compound & case & method & remark & mean initial-state O 1s binding-energy shift (relative to the same atoms without the defect) [eV] \\
\hline
amorphous Ga-Zn oxide (Ga:Zn = 1:1) & 11 O atoms (those within 4 Å of the defect) at interstitial H (charge -1; as H on metal; nearest metals Zn at 1.6 Å, Zn at 2.2 Å, Zn at 2.4 Å, Zn at 2.8 Å and Ga at 2.8 Å) & r2SCAN & not checked against measurements; a learned potential made the glass; usually not the lowest form at this charge; includes a lasting rearrangement of the glass; without the cell's charged background, about 0.2 eV higher per unit of positive charge & 0.00 \\